DFT results

r2SCAN gives Ge1 Pt1 Ta1 [No. 129] (at a pressure of 4 GPa) a density of states within about 0.2 eV of the Fermi energy of 0.641 states/eV per atom.